Simulation summary

LiTiIrSn (F-43m) by BLYP → formation enthalpy -0.63 eV/atom
ordered Ge0.125Si0.875 (I-42m) by GGA-PBEsol → average volume per atom 20.4 Å³/atom
TaMnRhPt (Pmmm), spins up-up-down by PBEsol+SOC (remark: doubtful) → energy relative to the ferromagnetically initialized state 54.56 meV per Mn atom
Ba4GeBr10 (I4/m) by HSE → average volume per atom 36.2 Å³/atom
WTiSn2Se8 (C2/m), biaxial ε∥ = +0.5%, (001) plane by vdW-DF-C09 (remark: doubtful: the average over energy may be far from the value at the Fermi level itself, and can even change the other way) → mean density of states in a window of roughly ±0.4 eV centred on EF 0.510 states/eV per atom
K2PdS2 (Cmc21) by HSE → calculated min. direct gap 2.733 eV
SrFe2O6 (P-31m) by GGA-PBEsol (remark: not the ground state) → a 4.880 Å, lattice constant c 5.393 Å, calculated density 4.409 g/cm³, average nearest-neighbor distance ⟨dNN⟩ 1.918 Å
Hg3Zn5S6Te2 (P3m1) by Stillinger-Weber (force field) → wavenumber of the lowest-lying optical phonon at the Brillouin zone centre (negative if imaginary) 24.23 cm-1
chlorine (Cl) (Cmce), P = 6 GPa by HSE06+D3 → longest Cl–X distance (X = first-shell neighbor) 1.968 Å, relative change in volume ΔV/V0 -32.72 %
Ba3Ti2O3S4 (P63) by r2SCAN+rVV10 → average electron effective mass 2.53 m₀
Sc4BiSe3 (Pmmm), uniaxial strain ∥ [010]: +2.4%, transverse dimensions constant by PET-OMat-S (machine-learned potential) → elastic strain energy 5.822 meV atom⁻¹, uniaxial tensile stress (negative in compression) 3.314 GPa
CoNiPt2 (Pmm2) by PET-OMat-S (machine-learned potential) → formation enthalpy -0.10 eV/atom